Simulation summary

## amorphous SiO2 with one OH group per six Si atoms (Si36O75H6 model), one He atom, activated complex at the bottleneck of one simulation box, ring composition Si7O7, nearest atom of the unperturbed glass 1.98 Å from the center, minimum guest–host separation r(He···H) = 2.07 Å
r²SCAN+rVV10 results
remark: the glass is a bond-switching model
helium partial charge from Bader analysis: -0.02 e
max. atomic displ. (host atoms): 0.16 angstrom
deformation energy of the glass: 0.05 eV